DFT results

## HfTi$_2$SrO$_6$ in #187
rMS-RPBEl results
remark: doubtful: it includes the strain energy of another functional's geometry
formation energy from the elements: -2.25 eV atom⁻¹

## CoLaSb in #109
LDA results
formation energy from the elements: -0.66 eV atom⁻¹